Computed values

A (010)-cut slab of Rb<sub>2</sub>NiS<sub>2</sub> (thickness ≈ 11 Å, indices referred to the ordered cell, Te substituted for the outermost S) was studied in r2SCAN, where its electron affinity equals 3.82 eV.